Simulation summary

The etch step (*Si)2(*SiH)Si(OH) + HF(g) → (*Si)(*SiH)SiF(OH) + *SiH (HF breaking the Si-Si back bond) on hydrogen-passivated Si(100)-2×1 surface with one hydrogen atom on each dimer atom (1.18 nm² supercell) was studied in HSE06-D3(BJ)//r²SCAN+rVV10 (remark: not checked against measurements), where its energy change on adsorption of the intact reactant (negative if bound) equals -0.49 eV and its reaction energy ΔE_r (product relative to isolated reactants) equals -0.59 eV. The etch step (*O)2Si(OH)2 + HF(g) → (*O)2SiF(OH) + H2O(g) (HF replacing OH) on α-quartz SiO2(0001) with 9.7 geminal silanols per nm² (1.44 nm² cell) was studied in RPBE//r²SCAN+rVV10 (remark: not checked against measurements), where its energy of adsorption before the reaction step (negative if bound) equals -0.29 eV, its ΔE (separated reactants → separated products) equals -0.16 eV, its most favorable ΔE_r among the sites examined, with reactants and products both at infinite separation equals -0.20 eV, its final-state energy before desorption, relative to the separated reactants equals -0.41 eV and its energy to desorb the gaseous product equals 0.25 eV. The reaction SiH4(g) + Cl* → H* + SiH3Cl(g) (exchange with a surface group; the two bonds swap partners) at a surface Si atom on Cl-covered pseudomorphic Si0.5Ge0.5(001)-2×1 with the in-plane lattice of Si, film strain −2.0% (surface cell area 2.36 nm²) was studied in ωB97M-V//r²SCAN+rVV10 (remark: not checked against measurements; one random arrangement of the alloy), where its energy of adsorption before reaction, with negative values for bound states equals -0.15 eV, its energy of the separated products relative to the separated reactants equals -0.02 eV, its product-complex energy relative to the separated reactants (products adsorbed, not yet desorbed) equals -0.20 eV and its desorption energy of the volatile product equals 0.17 eV.